Computed values

| compound | symmetry | system | functional | remark | electron effective mass [m_e] |
|---|---|---|---|---|---|
| ordered SnS1.25Se0.75 | Cm, monoclinic | - | DFT (LDA) | - | 0.34 |
| magnesium hafnium titanium selenide Mg4HfTiSe8 | P2221, orthorhombic | - | MS2 | - | 1.05 |
| Mo1 S3 Se1 W1 | P3m1, trigonal | - | PBE+D3(BJ) | - | 0.53 |
| SnPN3 | Amm2 | - | DFT (PBEsol) | - | 0.51 |
| ordered KCl0.6Br0.4 | R-3m, rhombohedral | applied [0001]–[11-20] shear of +1.2% | WC | - | 0.42 |
| Ca1 Hf1 O6 Pb1 Sr1 | F-43m, cubic | - | revTPSS | - | 0.31 |
| Al3 B1 Ga2 N6 | P3m1, trigonal | - | DFT (r2SCAN) | - | 0.29 |
| h-BN | P63/mmc | -3% uniaxial strain along [11-20] | GFN1-xTB (tight binding) | - | 0.71 |
| aluminum chloride | - | isolated sheet, ε_biax = -1% in plane | GLLB-SC | - | 1.28 |
| Hf2 O8 Si1 Sn1 | I-4m2, tetragonal | - | LAK | - | 0.58 |
| Cd1 Pb1 S1 Se1 | P3m1, trigonal | under uniaxial strain of -1% in the [11-20] direction | DFT (PBEsol) | doubtful | 0.27 |
| Ge1 S3 Se3 Sn2 | P3m1, trigonal | - | LAK | - | 0.41 |
| Ga3AlN4 | R-3m | +1.5% biaxial strain in the (0001) plane | PBE+D4 | - | 0.25 |
| matlockite-type SrFCl | P4/nmm, tetragonal | under biaxial strain of +1.2% in the (001) plane | revPBE | - | 0.57 |
| LiBiI4 | C2/m | - | DFT (PBE) | - | 0.41 |
| hafnium platinum sulfide HfPtS4 | P2/m, monoclinic | under biaxial strain of +0.8% in the (001) plane | GLLB-SC | doubtful: the k-points may have missed a band edge, or a crossing of bands | 0.46 |